DFT results

| compound | case | functional | remark | ¹⁹⁷Au Fermi contact term a_iso [MHz] | b(¹⁹⁷Au) (A∥ = A_iso + 2b) [MHz] |
|---|---|---|---|---|---|
| silicon (Si) | Au-Fe pair (Au_Si–Fe_i), charge +1, spin 1, about Cs symmetry, nucleus: Au with 4 Si at 2.33 to 2.49 Å and 1 Fe at 2.59 Å, part of the defect, 2.59 Å from the atom with the most spin | r2SCAN on HSE06 geometries | transition-metal guests' couplings missed their lab check; may be spin-contaminated; the orbital term is left out, and may be large | 33.9 | -4.59 |